DFT results

| crystal | symmetry | theory | hole conductivity effective mass (directional harmonic mean) [m_0] |
|---|---|---|---|
| trigonal Ge2SbScS5 | P3m1, No. 156 | GGA-PBE | 1.254 |
| rhombohedral Tl6TeO6 | R-3, No. 148 | mBJ | 1.064 |